Simulation summary

crystal  symmetry  system  method  result
(001) tricobalt tetraselenide surface  C2/m, monoclinic  15.8 Å film  PBEsol  mean nearest-neighbour distance 2.298 Å; film thickness measured between the outermost atomic centers 15.12 Å; minimum distance between any two atoms 2.217 Å
SnGeSeTe  P2$_{1}$/m, monoclinic  two-dimensional (2D) nanosheet, 2 layers  HSE06@PBE  theoretical minimum vertical band gap 1.383 eV
InBP$_{2}$  P3m1, trigonal  -  MACE-MPA-0 (machine-learned potential)  ΔE$_{f}$ 0.16 eV per atom
(010) Pb$_{3}$SSe$_{2}$ surface  Immm, orthorhombic  6.0 Å film  r2SCAN  electron affinity χ 2.81 eV